Simulation summary

Within GGA-PBEsol, MgCrO4 (I41/amd) is found to have an energy of formation of -2.15 eV per atom. When MgCrO4 (phase not stated) is measured, the formation enthalpy is -2.321 eV/atom (298 K).

Within MACE-MPA-0 (machine-learned potential), ilmenite-type magnesium metagermanate is found to have an energy of formation of -2.29 eV per atom. Experiment gives MgGeO3 (phase not stated) a formation enthalpy of -1208.3 kJ/mol (298 K).

Within r²SCAN, ordered Hf₀.₅Zr₀.₅N (Pm, no. 6) is found to have an energy of formation of -1.92 eV per atom.

Within GGA-PBE, ordered NiGe₀.₅Si₀.₅ (Pmn2₁, no. 31) (remark: doubtful: it includes the strain energy of another functional's geometry) is found to have an energy of formation of -0.34 eV per atom.

ordered Hg₀.₅Zn₀.₅S₀.₅Se₀.₅ (R3m, no. 160) was studied in DFT-LDA, where its energy of formation equals -0.48 eV per atom.

Within GGA-PBE, a 2D form of ordered As₂S₁.₅Se₁.₅ is found to have an energy of formation of -0.10 eV per atom.

HfTaSe4 (C2/m) was studied in optB88-vdW (remark: doubtful: it includes the strain energy of another functional's geometry), where its energy of formation equals -1.06 eV per atom.

Within GGA-PBE, chromium tantalate (Cmmm, no. 65) (remark: doubtful: it includes the strain energy of another functional's geometry) is found to have an energy of formation of -2.56 eV per atom.

Y₃Sc₂InN₆ (Cm, no. 8) was studied in GGA-PBEsol, where its energy of formation equals -1.57 eV per atom.

Within GGA-PBEsol, Mg₃S₂Se (P31m, no. 157) is found to have an energy of formation of -1.35 eV per atom.

strontium gallium tantalate (I4/m, no. 87) was studied in GGA-PBE (remark: doubtful: it includes the strain energy of another functional's geometry), where its energy of formation equals -2.76 eV per atom.

Within MACE-MPA-0 (machine-learned potential), Na5InSe4 (P21/m) is found to have an energy of formation of -1.00 eV per atom.